[r²SCAN+U] rhombohedral F₆VW [R-3, No. 148]: saturation magnetisation μ_0M_s = 0.54 T
[r²SCAN+U] rhombohedral CrF₆In₃ [R-3, No. 148]: conduction-band effective mass = 0.80 mₑ
[HSE06 hybrid DFT] monoclinic Cl₂MgN₂ [C2/m, No. 12]: calculated smallest valence-to-conduction band separation at the same k-point = 7.31 eV, calculated band gap including spin-orbit coupling = 7.27 eV
[r²SCAN+rVV10] orthorhombic AtInO [Pmmn, No. 59]: calculated VBM–CBM gap = 0.6 eV
[r²SCAN+rVV10] monoclinic Mg₃SeTe₂ [Cc, No. 9]: density-of-states mass of conduction electrons = 0.20 mₑ, effective density of states for electrons at T = 300 K = 2.3e+18 per cm³, gap to the next-higher conduction band = 0.88 eV, effective mass of a hole (m*h) = 1.2 mₑ, hole density-of-states effective mass = 2.9 mₑ, 300 K effective density of valence-band states NV = 1.2e+20 per cm³
[r2SCAN meta-GGA] LiMgPdSn-type AlCoMnNi: fractional change in magnetic moment per fractional change in volume = 0.33, B = 181 GPa
[r2SCAN meta-GGA] tetragonal AlGa₂Nb [I-4m2, No. 119] (remark: metallic, and in good metals electrons carry most of the heat): κe (Wiedemann–Franz, 300 K) = 34 W m⁻¹ K⁻¹, ratio of bulk modulus to shear modulus = 1.30, longitudinal sound velocity = 6.39 km s⁻¹, transverse speed of sound = 3.94 km s⁻¹, average acoustic velocity = 4.34 km s⁻¹, Debye temperature θD = 517 K, κ_min = 1.3 W m⁻¹ K⁻¹
[r2SCAN meta-GGA] Hf3Fe2Zn [P4/mmm]: fractional change in magnetic moment per fractional change in volume = 2.65, B = 133 GPa
[r²SCAN+rVV10] monoclinic ordered Sn₁.₅Ge₀.₅S₃ [P2₁/m, No. 11]: hole eff. mass (b direction) = 1.6 mₑ, effective hole mass along a direction 12° from the a axis = 1.9 mₑ, effective mass of holes at 12° to the ab-plane normal = 6.1 mₑ
[r2SCAN meta-GGA] Np2Rh2In [P4/mbm]: plasma frequency ωp = 1.70 eV, rms band velocity at the Fermi level = 1.82 ×10⁵ m/s, figure of merit ρ0λ = 33.6 ×10⁻¹⁶ Ω m², smallest principal plasma frequency = 1.68 eV, ħω_p (max) = 1.72 eV, ρ0λ along the best axis = 32.7 ×10⁻¹⁶ Ω m²
[r2SCAN meta-GGA] trigonal AlGa₂Pt₂ [P-3m1, No. 164]: spectral reflectance R(λ) at 450 nm = 49 %, spectral reflectance R(λ) at 550 nm = 42 %, spectral reflectance R(λ) at 633 nm = 42 %, spectral reflectance R(λ) at 650 nm = 42 %
[r2SCAN meta-GGA] tetragonal CoGa₅Sc [P4/mmm, No. 123]: unscreened intraband plasma energy = 4.74 eV, smallest principal value of unscreened ħω_p = 3.70 eV, lowest-energy plasmon = 15.03 eV, αs (opaque sample) = 43 %, visible transmittance T_vis at a film thickness of 10 nm = 16 %, hyperbolic window width = 0.00 eV